{"formula": "rhombohedral perovskite LaCuO3", "case": "Zn incorporated on the Cu sublattice, substituted fraction x = 1/8", "xc": "DFT-PBEsol", "remark": "doubtful", "substitution energy [eV]": -1.00}